Computed values

Q: What does r2SCAN meta-GGA give for monoclinic Mg2NbPt3Bi3 (Cc)?
A: The cell volume per atom is 22.2 Å³ per atom.

Task: estimate the r2SCAN meta-GGA result for tetragonal ZrNb4Mo5 (P4/mmm).
Answer: Bader volume averaged over Zr sites 14.6 Å^3, Bader volume averaged over Nb sites 15.2 Å^3 and Bader volume averaged over Mo sites 19.0 Å^3

Q: What does r2SCAN meta-GGA give for monoclinic Pd4AgP (C2/c)?
A: The bare Drude plasma energy is 4.07 eV, the minimum Drude plasma frequency over polarization directions is 3.51 eV, the plasmonic quality factor −ε_1/ε_2 at 633 nm is 0.12, the solar absorptance of an opaque sample is 41 %, the visible transmittance T_vis at a film thickness of 10 nm is 29 % and the width of the hyperbolic frequency range is 0.00 eV.

Q: What does r2SCAN meta-GGA give for triclinic Rb2HgAcF8 (P-1)?
A: The principal EFG component V_zz at the Rb site is -6.38 ×10²¹ V/m², the Rb-site field-gradient asymmetry parameter is 0.36, the Rb quadrupolar coupling magnitude is 20.6 MHz, the highest Rb NQR frequency is 10.5 MHz, the principal EFG component V_zz at the Ac site is 34.3 ×10²¹ V/m² and the Ac-site field-gradient asymmetry parameter is 0.44.